Relaxed structures from a DFT study of C at the Σ19 (116)[1-10] symmetric tilt grain boundary in bcc W

They can include metastable forms and reference structures, such as a clean host or a free molecule. Learned potentials proposed many of the starting structures, and made any amorphous part.

A slab (CW100), relaxed in r2SCAN with the first 14 atoms held:
101
Lattice="4.4816 6.9066 0 -4.4816 6.9066 0 0 0 38.1" pbc="T T F"
W -1.12 4.645 16.934
W -1.12 11.553 16.934
W 1.121 2.416 17.765
W 1.121 9.322 17.765
W 1.121 5.009 18.332
W -1.12 7.203 18.313
W 3.362 7.202 18.313
W 1.121 11.916 18.332
W -1.12 4.734 19.692
W -1.12 11.641 19.692
W -3.361 7.05 19.906
W 1.121 7.05 19.906
W -1.12 2.185 20.44
W -1.12 9.092 20.44
W 1.121 2 6.496
W 1.121 8.906 6.496
W -1.12 7.115 6.908
W 3.362 7.115 6.908
W 1.121 4.577 7.411
W 1.121 11.483 7.411
W -1.12 2.519 7.838
W -1.12 9.426 7.838
W -3.36 7.199 8.334
W 1.121 7.199 8.334
W -1.12 5.053 8.821
W -1.12 11.96 8.821
W 1.121 2.88 9.388
W 1.121 9.786 9.387
W -1.12 7.6 9.909
W 3.362 7.6 9.909
W -3.36 5.412 10.433
W 1.121 5.412 10.433
W -1.12 3.236 10.912
W -1.12 10.142 10.912
W -3.36 7.95 11.429
W 1.121 7.95 11.429
W -1.12 5.772 11.943
W 3.362 5.772 11.943
W 1.121 3.584 12.45
W 1.121 10.491 12.45
W -1.12 8.314 12.995
W 3.362 8.314 12.995
W -3.36 6.132 13.489
W 1.121 6.132 13.489
W -1.12 3.935 13.97
W -1.12 10.842 13.97
W 1.121 1.765 14.534
W 1.121 8.671 14.534
W -1.12 6.504 15.027
W 3.362 6.504 15.027
W 1.121 4.282 15.475
W 1.121 11.188 15.475
W -1.12 2.116 16.131
W -1.12 9.022 16.131
W -3.36 6.904 16.575
W 1.121 6.904 16.575
W 1.121 4.361 21.09
W 1.121 11.268 21.087
W -1.12 6.614 21.529
W 3.362 6.614 21.529
W 1.121 1.857 22.007
W 1.121 8.766 22.013
W -1.119 4.018 22.606
W -1.12 10.925 22.606
W -3.361 6.227 23.064
W 1.121 6.23 23.058
W -1.119 8.406 23.584
W 3.361 8.406 23.584
W 1.121 3.678 24.112
W 1.121 10.585 24.111
W -1.121 5.866 24.613
W 3.363 5.866 24.613
W -3.36 8.048 25.105
W 1.121 8.052 25.118
W -1.124 3.316 25.655
W -1.115 10.222 25.655
W 1.121 5.513 26.125
W -3.36 5.507 26.159
W -1.124 7.686 26.679
W 3.367 7.686 26.679
W 1.121 2.942 27.179
W 1.121 9.876 27.202
W -1.148 5.134 27.676
W -1.092 12.041 27.676
W -3.36 7.341 28.19
W 1.121 7.337 28.197
W -1.115 2.613 28.746
W -1.125 9.519 28.746
W 1.121 4.807 29.088
W 1.121 11.711 29.311
W -1.126 6.928 29.755
W 3.368 6.928 29.755
W 1.121 2.265 30.341
W 1.121 9.147 30.279
W -0.956 4.328 30.777
W -1.283 11.235 30.777
W 1.121 6.58 31.217
W -3.361 6.814 31.195
C 1.121 4.412 31.259
W -0.996 8.512 31.648
W 3.239 8.512 31.648

A slab (CW99), relaxed in r2SCAN with the first 14 atoms held:
100
Lattice="4.4816 6.9066 0 -4.4816 6.9066 0 0 0 38.1" pbc="T T F"
W -1.12 4.645 16.934
W -1.12 11.553 16.934
W 1.121 2.416 17.765
W 1.121 9.322 17.765
W 1.121 5.009 18.332
W -1.12 7.203 18.313
W 3.362 7.202 18.313
W 1.121 11.916 18.332
W -1.12 4.734 19.692
W -1.12 11.641 19.692
W -3.361 7.05 19.906
W 1.121 7.05 19.906
W -1.12 2.185 20.44
W -1.12 9.092 20.44
W 1.121 2 6.496
W 1.121 8.907 6.496
W -1.12 7.116 6.908
W 3.362 7.116 6.908
W 1.121 4.577 7.412
W 1.121 11.484 7.412
W -1.12 2.52 7.839
W -1.12 9.427 7.839
W -3.361 7.199 8.334
W 1.121 7.199 8.334
W -1.12 5.054 8.821
W -1.12 11.96 8.821
W 1.121 2.88 9.388
W 1.121 9.787 9.388
W -1.12 7.601 9.909
W 3.362 7.601 9.909
W -3.361 5.413 10.434
W 1.121 5.413 10.434
W -1.12 3.236 10.912
W -1.12 10.143 10.912
W -3.36 7.95 11.43
W 1.121 7.95 11.43
W -1.12 5.772 11.943
W 3.362 5.772 11.943
W 1.121 3.584 12.45
W 1.121 10.491 12.45
W -1.12 8.315 12.995
W 3.362 8.315 12.995
W -3.36 6.133 13.49
W 1.121 6.133 13.49
W -1.12 3.935 13.97
W -1.12 10.842 13.97
W 1.121 1.765 14.534
W 1.121 8.672 14.534
W -1.12 6.505 15.027
W 3.362 6.504 15.027
W 1.121 4.282 15.475
W 1.121 11.189 15.475
W -1.12 2.116 16.132
W -1.12 9.023 16.132
W -3.36 6.905 16.576
W 1.121 6.905 16.576
W 1.121 4.362 21.093
W 1.122 11.269 21.093
W -1.12 6.615 21.529
W 3.362 6.615 21.528
W 1.12 1.859 22.012
W 1.122 8.765 22.012
W -1.12 4.018 22.603
W -1.12 10.926 22.601
W -3.361 6.228 23.065
W 1.121 6.229 23.065
W -1.12 8.407 23.589
W 3.362 8.409 23.587
W 1.119 3.681 24.116
W 1.123 10.587 24.116
W -1.12 5.861 24.613
W 3.362 5.869 24.611
W -3.362 8.048 25.112
W 1.123 8.048 25.112
W -1.12 3.319 25.646
W -1.12 10.231 25.629
W -3.355 5.507 26.163
W 1.115 5.507 26.163
W -1.12 7.667 26.676
W 3.362 7.684 26.684
W 1.106 2.962 27.18
W 1.136 9.868 27.18
W -1.12 5.16 27.712
W -1.12 12.064 27.661
W -3.352 7.344 28.209
W 1.113 7.344 28.209
W -1.12 9.528 28.585
W -1.12 2.613 28.725
W 1.125 4.763 29.27
W 1.118 11.67 29.27
W 3.362 6.97 29.774
W -1.119 7.011 29.886
W 1.184 2.164 30.33
W 1.059 9.071 30.33
W -1.12 11.166 30.634
W -1.12 4.322 30.719
C -1.12 9.09 30.752
W -3.446 6.527 31.119
W 1.208 6.527 31.119
W -1.12 1.887 31.606
